Calculated properties

H interstitial in amorphous In-Si-Zn-O (In:Si:Zn = 3:1:2) (charge 0, with H bonded to Zn at 1.82 Å, In at 2.22 Å, and 2.11 Å from the nearest O) was studied in r2SCAN (remark: a learned potential made the glass), where its QB(H) equals -0.15 e.
an O vacancy holding one H in amorphous Ga-Zn oxide (Ga:Zn = 2:1) (charge 0, with H bonded to Ga at 1.67 Å, Zn at 1.86 Å, and 2.43 Å from the nearest O) was studied in r2SCAN (remark: a learned potential made the glass), where its QB(H) equals -0.45 e.
Within r2SCAN, H interstitial in amorphous Al-Sn-Zn-O (Al:Sn:Zn = 1:2:4) (charge 0, with H bonded to Zn at 1.78 Å, Zn at 1.79 Å, and 2.22 Å from the nearest O) (remark: a learned potential made the glass) is found to have a QB(H) of -0.18 e.